Simulation summary

| formula | space group | system | method | remark | result |
|---|---|---|---|---|---|
| α-MoSi2 | I4/mmm | Si on Mo's site | RPBE | not checked against measurements | defect relaxation volume 4.6 Å^3; slope of the defect formation energy versus biaxial strain in the (001) plane (tensile positive) -174 meV/%; slope of defect formation energy vs. axial tensile strain, uniaxial stress in the [100] direction -66 meV/% |
| hydroxylated m-HfO₂(1̄11) slab with 2.3 singly coordinated and 2.3 bridge-bonded OH groups per nm² of surface | - | Hf atom (in C7H11HfN; bonded to N and 5 C, and to 4 O of the surface) of the adsorbed product of the step O-H* + O-Hf(C5H5)(NMe2)2* → (O)2Hf(C5H5)(NMe2)* + HNMe2 (earlier: HfCp(NMe2)3 binds at O-H and loses NMe2 as HNMe2), adsorbate coverage of 0.76 per nm² | r2SCAN+rVV10 | the product may have lower forms | Hf-N bond distance 2.27 Å; shortest Hf–C bond length 2.50 Å; distance from Hf to its farthest bonded C neighbor 2.56 Å; shortest Hf(adsorbate)–O(surface) bond length 1.93 Å; longest Hf–O bond length to the surface 2.78 Å; height above the topmost non-hydrogen atom of the adsorbate-free surface 0.5 Å |
| the coincidence interface of NiAl(110) with N-terminated wurtzite AlN(000-1) | - | matched at 8:11 surface cells, rotated by 12.4°, AlN strained by 3.7% and -2.7% | DFT-PBEsol | not checked against measurements; an idealized interface; the partner is strained, as a thick film wouldn't be; a lower structure may exist; its electronic or magnetic state is unsure | W_sep, cleavage plane in NiAl behind its interfacial layer 3.64 J/m² |
| single Cu adatom on Au(1 ML, pseudomorphic)/Ru(0001) | - | - | DFT-PBEsol | the same calculation in r2SCAN+rVV10 missed its lab check on metal adatoms; the added element's arrangement is assumed | adsorption energy relative to the free atom (negative = bound) -2.782 eV |
| I-transfer step from adsorbed MoO₂I₂ to the Mo(321) surface, MoO₂I₂* → MoO₂I* + I* | - | - | harmonic transition-state theory on RPBE//rev-vdW-DF2 | it probably has a faster way to split | log10(k_f/s⁻¹) at 200 °C 11.2; log10(k_f/s⁻¹) at 300 °C 11.4; log10(k_f/s⁻¹) at 400 °C 11.6; log10 of the reverse reaction rate per site in s⁻¹ at unit coverages and 300 °C 9.5; log10 of the reaction probability per gas-surface collision at 300 °C 0.0 |
| amorphous Ga-Zn oxide (Ga:Zn = 2:1) | - | O atom (bonded to 2 Ga and 1 Zn; 3.31 Å from the defect) at an O vacancy holding one H (charge +1; as H on metal; the missing O was bonded to 3 Ga; nearest metals Ga at 1.8 Å, Ga at 2.0 Å, Ga at 2.3 Å, Ga at 3.3 Å and Zn at 3.4 Å) | HSE06 on r2SCAN geometries | such values missed their lab check; a learned potential made the glass | C_Q(¹⁷O) 5.37 MHz |
| gas-phase reaction NbHF4 → NbF4 + H | - | - | PBE0-D3(BJ) | - | reactant Nb-H distance to the leaving group 1.730 Å; summed Wiberg-Mayer bond order to the departing ligand 0.87; relaxed force constant of the dissociating bond 212 N/m; sum of Bader atomic charges over the leaving ligand in the reactant -0.32 e; electronic bond dissociation energy without fragment relaxation 268 kJ mol⁻¹ |
| otherwise H-passivated 4H-SiC(0001̄) surface with bilayer-high steps | - | reaction SiCl4(g) → SiCl3* + Cl* (dissociative adsorption; SiCl3 goes to the C atom and Cl to the Si atom) at an atom of a step's edge and a top atom bonded to it (bare Si and bare C), in-plane supercell area 2.62 nm² | transition-state theory on RPBE//r2SCAN+rVV10 | r2SCAN+rVV10 missed its lab check on barriers | decadic logarithm of the rate per available site in 1/s, from the gas phase over the barrier, at 1 Torr and 1100 °C -1.0; decadic logarithm of the rate per available site in 1/s, from the gas phase over the barrier, at 1 Torr and 1350 °C -0.5; decadic logarithm of the rate per available site in 1/s, from the gas phase over the barrier, at 1 Torr and 1600 °C -0.1 |
| the gas-phase ion-pair formation e⁻ + ZnEt(iPr) → Zn(iPr)⁺ + C2H5⁻ + e⁻ | - | - | r2SCAN-D4//ωB97X-D3(BJ) | not checked against measurements | minimum energy thermochemically required for the reaction at 0 K 9.74 eV |
| amorphous InGaZnO4 of low density (5.53 g/cm³) | - | Zn atom (bonded to 5 O; 3.96 Å from the defect) at an O vacancy (charge +2; the missing O was bonded to 1 In, 2 Ga and 1 Zn; nearest metals Ga at 2.1 Å, Ga at 2.2 Å, In at 2.5 Å, Zn at 2.8 Å and Ga at 3.7 Å) | DFT-r2SCAN | such values missed their lab check; a learned potential made the glass | ⁶⁷Zn quadrupole coupling constant (C_Q) 34.4 MHz; EFG tensor asymmetry 0.79 |
| BCl2 adsorbed on Ir(111) | - | - | r2SCAN+rVV10//rev-vdW-DF2 | the same calculation in rev-vdW-DF2 missed its lab check | E_f [HCl(g)/BH₃(g)/H₂(g) reference] -3.49 eV |
| the gas-phase dissociative electron attachment e⁻ + GeCl2(OH) → GeCl2 + OH⁻ | - | - | B2GP-PLYP-D3(BJ)//ωB97X-D3(BJ) | not checked against measurements | minimum energy thermochemically required for the reaction at 0 K 0.47 eV |
| SiCl₃N(CH₃)₂* → N(CH₃)₂* + SiCl₃* on Si-terminated NiSi₂(111) | - | - | RPBE//rev-vdW-DF2 | only an estimate, as no saddle converged; further bonds break past the saddle; the reactant is unbound in this method, so this means little | transition-state energy relative to the adsorbed reactant 1.25 eV |
| a-SiO₂ with a surface OH coverage of 4.1 per nm² | - | imidazole adsorbed, in-plane cell area 1.45 nm² | transition-state theory on optB88-vdW//r2SCAN+rVV10 | not checked against measurements; one patch of a glass that a learned potential made; the slab has a lower form | molecular desorption activation energy from the local Arrhenius slope at 250 °C 1.35 eV; log10 k_des (k_des in s⁻¹) for desorption of the intact molecule at 150 °C 0.9; log10 k_des (k_des in s⁻¹) for desorption of the intact molecule at 250 °C 4.0; log10 k_des (k_des in s⁻¹) for desorption of the intact molecule at 350 °C 6.1; log10 k_des (k_des in s⁻¹) for desorption of the intact molecule at 450 °C 7.5 |
| amorphous In-Zn oxide (In:Zn = 1:3) | - | hydroxyl's O at an O vacancy holding two H (charge +2) | r2SCAN ΔSCF | a learned potential made the glass; without the cell's charged background, about 0.2 eV higher per unit of positive charge | average O 1s binding energy shift of 4 sites with respect to the O average in the defect-free film 1.48 eV; O 1s chemical shift with respect to the average O 1s binding energy in the defect-free film, lowest of 4 sites 1.31 eV; O 1s chemical shift with respect to the average O 1s binding energy in the defect-free film, highest of 4 sites 1.57 eV |
| hydrogen interstitial (H_i) in a-In-Ga-Zn-O with In:Ga:Zn = 3:2:1 | - | 174-atom cell, configuration 7 | r2SCAN + transition-state theory | a learned potential made the glass; the activation energy is too high, to judge by measurements | activation energy for defect diffusion (charge +1, 100–400 °C) 1.37 eV; log10 of the diffusion pre-exponential factor D_0 in cm²/s, charge state +1, 100 to 400 °C -0.5 |
| P + Nb system (two neutral atoms in free space) | - | lowest-energy electronic solution found | scalar-relativistic r2SCAN | - | highest occupied orbital eigenvalue ε_H at 0.2 Å -3.68 eV; highest occupied orbital eigenvalue ε_H at 0.25 Å -3.22 eV; highest occupied orbital eigenvalue ε_H at 0.3 Å -3.19 eV; highest occupied orbital eigenvalue ε_H at 0.35 Å -3.13 eV; highest occupied orbital eigenvalue ε_H at 0.4 Å -2.42 eV; highest occupied orbital eigenvalue ε_H at 0.45 Å -4.92 eV |
| Si(100)-(2×1) with two H per dimer, one on each dimer atom | - | reaction Si-H* + SnCl4 → Si-Cl* + SnHCl3, in-plane cell area 1.18 nm² | r2SCAN+rVV10 | this method missed its lab check on barriers | reaction barrier from the adsorbed state 1.01 eV; apparent activation energy relative to the separated reactants 0.63 eV |
| gaseous Ta(SH)2⁺ | - | singlet, rearranged, cation of: bis(sulfanyl)tantalum | ωB97X-D3(BJ) | - | zero-point energy 0.502 eV; lowest harmonic vibrational frequency 157 cm⁻¹; highest harmonic frequency ω_max 2638 cm⁻¹ |
| zinc-blende boron nitride | - | P_N center, charge-neutral | PBEsol (partly with r2SCAN force constants) + T-matrix and Boltzmann transport | the same calculation in r2SCAN missed its lab check | lattice thermal conductivity at 300 K for a defect concentration of 1 × 10¹⁷ cm⁻³ 868 W/m·K; lattice component of the thermal conductivity at 300 K with 1 × 10¹⁸ defects per cm³ 857 W/m·K; lattice heat conductivity for 1 × 10¹⁹ defects per cubic centimeter at 300 K 782 W/m·K; κ_latt(300 K) at a defect concentration of 1×10²⁰ cm⁻³ 529 W/m·K; phonon heat conductivity for 1 × 10²¹ defects per cubic centimeter at 300 K 247 W/m·K |
| surface reaction CuCl(ads) + H(ads) → Cu(ads) + HCl(ads) on Cu(111) | - | - | rev-vdW-DF2 | this method puts whole depositions too far uphill | reaction energy for separately adsorbed reactants and products 1.17 eV |
| gaseous SeH⁺ | - | triplet, cation of: selenium monohydride | ωB97M-V//ωB97X-D3(BJ) | the singlet is spin-contaminated, so the true gap is probably about twice this | singlet–triplet splitting ΔE_ST (singlet minus triplet, no ZPE) 0.44 eV |
| Si dangling bond (back-bonded to two Ge and one O) near the HfO₂/SiO₂/Si₀.₇₅Ge₀.₂₅(001) interface with Si₀.₇₅Ge₀.₂₅ strained to Si | - | 0.4 Å into the Si0.75Ge0.25 from interface 4, the lower (001) face of Si0.75Ge0.25 against SiO2, total charge 0, reaction: Si-H → bare Si + H in a nearby bond | HISS + transition-state theory with a kT/h prefactor | one path at one site in one model; the bonds that change differ from those named; the same calculation in HSE06 missed its lab check | lg(k_f/s⁻¹), ZPE-corrected, at 125 °C -26.6; lg(k_f/s⁻¹), ZPE-corrected, at 400 °C -10.2; log10 of the ZPE-corrected reverse rate constant in s⁻¹ at 125 °C -2.8; log10 of the ZPE-corrected reverse rate constant in s⁻¹ at 400 °C 3.8 |
| WSF⁺ formation from gas-phase WSF₂ (e⁻ + WSF₂ → WSF⁺ + F + 2e⁻) | - | - | B2GP-PLYP-D3(BJ)//ωB97X-D3(BJ) | not checked against measurements; spin-contaminated | minimum energy thermochemically required for the reaction at 0 K 14.57 eV |
| first intermediate in the aqueous cleavage of the Si-N bond of Si(NHSiH3)F2-NHSiH3 (a cluster model of silicon nitride) by HF with H3O⁺ | - | 3 further explicit waters, etchant at 1 mol/L, its parts already together, associative path; at this point: adduct | B3LYP-D4/C-PCM | - | internuclear distance of the scissile Si–N bond to the leaving group 1.714 Å |
| the gas-phase ion-pair formation e⁻ + WF6(SMe2) → WF6⁻ + Me2S⁺ + e⁻ | - | - | r2SCAN-D4//ωB97X-D3(BJ) | not checked against measurements | minimum energy thermochemically required for the reaction at 0 K 5.93 eV |
| V_O at the 180° (100) DW in polar o-phase Hf₀.₅Zr₀.₅O₂ (Pca2_1) | - | for a defect in the +2 charge state on the 3-fold oxygen site at (0.25, 0.75, 0.25) of the nonpolar parent cell, one per 51 Å² of wall, cation layers alternating along c, tetragonal distortion unreversed, polar layers in registry, wall advancing without O leaving its cation tetrahedron | PBEsol on r2SCAN+rVV10 geometries | not checked against measurements; the defect changes its form as the wall passes; a layer can be half reversed, so the wall's places are only nominal; the periodic cell distorts the wall's potential step; the wall slides freely from some places; the fixed cell favours places midway through a step; depends on the cell's width; a well on the path isn't counted; uncorrected for its images' field, which can attract the wall | overall migration barrier of the domain wall past the defect in the easier direction 0.995 eV; overall DW propagation barrier across the defect site (harder direction) 1.051 eV |
| amorphous In-Ga-Zn oxide (In:Ga:Zn = 5:1:6) | - | Zn atom (bonded to 4 O at 1.93 to 1.99 Å), defect-free, quenched sample 3 | r2SCAN with semicore states | such values missed their lab check; a learned potential made the glass | ⁶⁷Zn quadrupole coupling constant (C_Q) 23.3 MHz |
| gas-phase dissociative ionization e⁻ + HfCp2(OMe)2 → HfCp2(OMe) + OCH3⁺ (rearranged) + 2 e⁻ | - | - | ωB97M-V//ωB97X-D3(BJ) | not checked against measurements | minimum energy thermochemically required for the reaction at 0 K 11.49 eV |
| gas-phase dissociation SnCl2(thf) → SnCl2 + THF | - | thf: tetrahydrofuran | PBE0-D3(BJ)//ωB97X-D3(BJ) | not checked against measurements | bond dissociation energy at 0 K 0.83 eV |
| m-zirconia | - | Cu_Zr center, charge +1, spin 1, about C1 symmetry, nucleus: O with 1 Cu at 1.84 Å and 2 Zr at 2.36 to 2.44 Å, with the most spin | DFT-HSE06 | a lower, rearranged state exists | N_p↑ − N_p↓ in the atom's PAW sphere 0.733 electrons |
| gas-phase DEA pathway of GeH(OH)₂ with GeH(OH)⁻ as the ionic fragment and OH as the neutral fragment | - | - | r2SCAN-D4//ωB97X-D3(BJ) | not checked against measurements | minimum energy thermochemically required for the reaction at 0 K 2.15 eV |